Computed values

Q: What does MACE-MPA-0 (machine-learned potential) give for CdPb4S3Se2 in No. 160?
A: The B0 is 48 GPa.

Q: What does DD-PBE0 give for AgScBaS2Se in No. 63 (at 3 GPa)?
A: The computed VBM–CBM gap is 1.92 eV.

Q: What does DFT (r2SCAN) give for AgAu in No. 187?
A: The B0 is 127 GPa.

Q: What does optB88-vdW give for AlZn2KS4 in No. 121 (remark: doubtful: it includes the strain energy of another functional's geometry)?
A: The formation energy is -1.10 eV per atom.

Task: estimate the DFT-PBEsol result for Ga5Al3P3As4Sb in No. 6.
Answer: Vickers hardness HV from an empirical formula 6.375 GPa, polycrystalline longitudinal sound velocity 5.427 km s⁻¹, S-wave velocity of the polycrystalline material 3.111 km s⁻¹ and Debye characteristic temperature from elastic data 364.7 K

Q: What does DFT-PBEsol give for Zn2CaCs2Se3S in No. 8?
A: The Debye characteristic temperature from elastic data is 211.4 K.

Task: estimate the DFT (r2SCAN) result for PdHfTe4 in No. 164.
Answer: formation energy -0.64 eV per atom

Task: estimate the DFT (r2SCAN) result for MgZnBaTe3 in No. 63 (remark: without LO-TO splitting).
Answer: highest optical phonon frequency at Γ 289 cm-1

Task: estimate the DFT (r2SCAN) result for scheelite-type WBaO4 in No. 88.
Answer: lowest q = 0 optical phonon frequency ν_opt (minus sign if imaginary) 62.21 cm-1, mean electronic dielectric constant ε∞ 3.267, direction-averaged n(0) 1.808 and birefringence (ne − no) -0.001
As measured, WBaO4 (I41/a) has a refractive index of 1.84 (tetragonal, at 1064 nm).

Q: What does HISS give for LuLiSTe in No. 156 (remark: doubtful)?
A: The effective mass of electrons is 0.62 m0.

Q: What does PET-OMat-S (machine-learned potential) give for GaScMg in No. 194?
A: The atomic volume is 19.6 Å3/atom.

Q: What does DFT (r2SCAN) give for Cs4TlF5 in I4?
A: The lowest q = 0 optical phonon frequency ν_opt (minus sign if imaginary) is 31.58 cm-1, the mean electronic dielectric constant ε∞ is 2.515, the direction-averaged n(0) is 1.586 and the birefringence (ne − no) is 0.002.

Task: estimate the N12 result for AuPtBa2 in No. 38 (at 6 GPa).
Answer: DOS within ~0.2 eV of EF 0.539 states/eV per atom and Fermi velocity averaged over the Fermi surface 5.377 10⁵ m/s

Task: estimate the SevenNet-0 (machine-learned potential) result for V3Mo5 in P4/mmm (-1.5% biaxial strain in the (001) plane, other dimensions held) (remark: without LO-TO splitting).
Answer: highest optical phonon frequency at Γ 236 cm-1

Q: What does DFT-PBEsol give for MnP-type ZrTe?
A: The formation energy is -0.95 eV per atom.

Task: estimate the PET-OMat-S (machine-learned potential) result for FeZr3O in No. 221 (remark: not the ground state).
Answer: polycrystalline longitudinal sound velocity 5.470 km s⁻¹, S-wave velocity of the polycrystalline material 2.742 km s⁻¹ and Debye characteristic temperature from elastic data 350.4 K

Task: estimate the rev-vdW-DF2 result for ZnAg2SiSe2S2 in No. 7 (remark: doubtful: it includes the strain energy of another functional's geometry).
Answer: Ag2ZnSiS4–Ag2ZnSiSe4 mixing energy (Pmn21 endmembers as reference) 2.118 meV/atom

Q: What does DFT (LDA) give for tetragonal SiS2 (-1.6% biaxial strain in the (110) plane)?
A: The strain energy is 2.258 meV/atom and the average in-plane normal stress (+ tensile, − compressive) is -1.111 GPa.

Task: estimate the DFT-PBEsol result for MnPd2In in Fm-3m (+0.75% biaxial strain in the (001) plane).
Answer: atomic volume 15.7 Å3/atom

Task: estimate the HISS result for Ga2CuAgS2Te2 in No. 5.
Answer: S-wave velocity of the polycrystalline material 2.164 km s⁻¹ and Debye characteristic temperature from elastic data 249.2 K

Q: What does EAM (force field) give for MoSi2-type Au2Al in I4/mmm (+0.8% uniaxial strain along [110])?
A: The lowest q = 0 optical phonon frequency ν_opt (minus sign if imaginary) is 93.11 cm-1.

Task: estimate the HLE16 result for Hf2SrRa2O7 in No. 139.
Answer: effective mass of electrons 0.65 m0

Task: estimate the hybrid DFT (HSE06) result for BaNa2SiS4 in No. 121.
Answer: computed minimum direct energy gap 3.974 eV

Q: What does AM05 give for BaLa2SnO6 in R3 (-3% uniaxial strain along [0001])?
A: The computed minimum direct energy gap is 3.618 eV.